CrGe₂ (P6₂22, no. 180) was studied in CHGNet 0.3.0 (machine-learned potential) (remark: without LO-TO splitting), where its highest phonon wavenumber at q = 0 (without LO–TO splitting) equals 215 cm⁻¹.

Within PBEsol, ordered In₀.₇₅Al₀.₂₅As (I4̄2m, no. 121) (remark: without LO-TO splitting) is found to have a highest phonon wavenumber at q = 0 (without LO–TO splitting) of 338 cm⁻¹.